First-principles data

1. Fe₆CoNi₃ in P4mm, #99, Ag atom occupying a Fe lattice site (Ag_{Fe}) (site 1 of 6), 16.7% Ag: WC net μ_spin per cell 17.32 Bohr magnetons, maximum local spin moment 2.816 Bohr magnetons
2. Fr2PdBr6 in Fm-3m, neutral Fr vacancy, 36-atom cell: r2SCAN maximum local spin moment 0.041 Bohr magnetons
3. YScPd₂, thin film exposing the (110) face, about 7 Å thick, with Cu for the outermost Pd: PBEsol N(E) within ~0.2 eV of EF 0.975 states/eV per atom
4. RbTlI₂ (101̄0) surface in R3̄m, #166, 5.8 Å film: PBEsol (remark: doubtful: a label or description may not fit the structure that was computed) electron affinity (EA) 2.61 eV
5. InGaAs2 in I-42d, (110) surface, 10.4 Å film: HSEsol calculated energy gap 1.39 eV [experiment: bulk Ga0.5In0.5As (alloy, F-43m): band gap = 0.81 eV]
6. Ga₃Al₃N₅P in Pm, #6, neutral vacancy on the N sublattice (V_{N}) (site 1 of 5), 24-atom cell, from the pure elements: BEEF-vdW formation energy E_f 3.88 eV
7. HfTi₄C₂N₃ in I4mm, #107: rev-vdW-DF2 N(E) within ~0.4 eV of EF 0.325 states/eV per atom
8. Ir₃PtGa₄ in P4/mmm, #123: r2SCAN cell volume per atom 14.1 A^3/atom
9. NbPd (110) surface in P4/mmm, #123, 9.8 Å film: r2SCAN surface formation energy 2.28 J/m2
10. MnFeGa in I4mm, #107, neutral Fe on the Mn site (Fe_{Mn}), 27-atom cell, from the pure elements: r2SCAN (remark: doubtful: it includes the strain energy of another functional's geometry) formation energy E_f -0.12 eV
11. YSc2Al in P4mm, (110) surface, 11.7 Å film: r2SCAN mean NN distance 3.012 angstrom, film thickness measured between the outermost atomic centers 9.780 angstrom, shortest interatomic distance d_min 2.856 angstrom
12. YH₂Cl (112̄0) surface in P6/mmm, #191, 11.4 Å film: r2SCAN film thickness measured between the outermost atomic centers 10.33 angstrom, shortest interatomic distance d_min 2.065 angstrom
13. FeAlGe (001) surface in P4/nmm, #129, 21.9 Å film: HSE06 N(E) within ~0.2 eV of EF 0.321 states/eV per atom
14. In6GaN2As5 in R3m, neutral As vacancy (site 2 of 5), 42-atom cell: HISS N(E) within ~0.4 eV of EF 0.072 states/eV per atom
15. RuCu₄Al₅ in Cm, #8, neutral Ru on the Al site (Ru_{Al}) (next to 5 Al, 5 Cu and 1 Ru), 30-atom cell: r2SCAN N(E) within ~0.4 eV of EF 0.377 states/eV per atom
16. BaIr₂Sn₂ in I4/mmm, #139: PBEsol min. optical phonon freq. at Γ (imag. as negative) 73.27 cm^-1